DFT results

Sc2MgPd2 (P4/mbm) by r²SCAN => elastic constant C11 106 GPa, elastic constant C12 101 GPa, elastic constant C13 80.7 GPa, elastic constant C33 118 GPa, elastic constant C44 35.9 GPa, elastic constant C66 31.9 GPa
SrTiTeO6 (P312) by r²SCAN => elastic constant C11 231 GPa, elastic constant C12 114 GPa, elastic constant C13 54.8 GPa, elastic constant C33 111 GPa, elastic constant C44 41.5 GPa, elastic constant C15 -18.4 GPa
SrSbAsO6 (P312) by r²SCAN => elastic constant C11 263 GPa, elastic constant C12 115 GPa, elastic constant C13 55.3 GPa, elastic constant C33 127 GPa, elastic constant C44 44.6 GPa, elastic constant C15 19.1 GPa
BaYCuTe3 (P2_1/m) by r2SCAN+rVV10 => elastic constant C11 52.2 GPa, elastic constant C12 30.4 GPa, elastic constant C13 26.9 GPa, elastic constant C22 84.1 GPa, elastic constant C23 18.3 GPa, elastic constant C33 68.4 GPa
Se2S (P21) by r2SCAN+rVV10 => elastic constant C11 19.6 GPa, elastic constant C12 5.7 GPa, elastic constant C13 10.5 GPa, elastic constant C22 21.0 GPa, elastic constant C23 11.2 GPa, elastic constant C33 93.5 GPa
Na5GaGe2 (P21/m) by r²SCAN => elastic constant C44 6.3 GPa, elastic constant C55 16.5 GPa, elastic constant C66 9.7 GPa, elastic constant C15 2.1 GPa, elastic constant C25 -2.6 GPa, elastic constant C35 8.7 GPa
Ni5AlAs (P4/mmm) by r²SCAN => elastic constant C11 276 GPa, elastic constant C12 138 GPa, elastic constant C13 151 GPa, elastic constant C33 270 GPa, elastic constant C44 114 GPa, elastic constant C66 107 GPa
AgAuTe4 (P2/c) by r2SCAN+rVV10 => elastic constant C44 16.8 GPa, elastic constant C55 27.1 GPa, elastic constant C66 29.3 GPa, elastic constant C15 -4.5 GPa, elastic constant C25 -6.6 GPa, elastic constant C35 9.0 GPa
NiSeO4 (nickel selenate) (Pmn2_1) by r2SCAN+U => elastic constant C11 150 GPa, elastic constant C12 54.4 GPa, elastic constant C13 54.4 GPa, elastic constant C22 144 GPa, elastic constant C23 57.5 GPa, elastic constant C33 168 GPa
Zr2Te2Se (P-3m1) by r2SCAN+rVV10 => elastic constant C11 98.4 GPa, elastic constant C12 28.5 GPa, elastic constant C13 17.8 GPa, elastic constant C33 54.3 GPa, elastic constant C44 13.1 GPa, elastic constant C14 -2.1 GPa
Sc2NiGa3 (Cm) by r²SCAN => elastic constant C11 185 GPa, elastic constant C12 61.7 GPa, elastic constant C13 54.4 GPa, elastic constant C22 182 GPa, elastic constant C23 83.7 GPa, elastic constant C33 162 GPa
BaPdSn2 (R-3m) by r²SCAN => elastic constant C11 109 GPa, elastic constant C12 42.4 GPa, elastic constant C13 34.6 GPa, elastic constant C33 67.4 GPa, elastic constant C44 32.9 GPa, elastic constant C14 18.8 GPa
Rh2TaSi (I4/mmm) by r²SCAN => elastic constant C11 293 GPa, elastic constant C12 277 GPa, elastic constant C13 197 GPa, elastic constant C33 389 GPa, elastic constant C44 72.9 GPa, elastic constant C66 134 GPa
Ba4RhAg2 (C2/m) by r²SCAN => elastic constant C44 13.4 GPa, elastic constant C55 10.2 GPa, elastic constant C66 12.2 GPa, elastic constant C15 -0.6 GPa, elastic constant C25 0.2 GPa, elastic constant C35 -3.1 GPa
C4H9CuNO3 (P2_1/c) by r2SCAN+rVV10 => elastic constant C11 26.4 GPa, elastic constant C12 9.1 GPa, elastic constant C13 11.0 GPa, elastic constant C22 30.4 GPa, elastic constant C23 22.1 GPa, elastic constant C33 51.1 GPa
CsTiI3 (C2/c) by r2SCAN+U+rVV10 => elastic constant C46 -0.2 GPa